Simulation summary

Crystal  Space group  System  Functional  Remark  Largest atomic spin magnetic moment [μB]
MnGe4S5  I4  spins ferromagnetic  r²SCAN  -  4.258
MnN2Se2  C2/m  spins parallel  HSE  -  3.626
H4MnNBr3  P63  -  HSE  not the ground state  4.557
ErSb2O4Cl  P4/mmm  -  HSE  -  2.967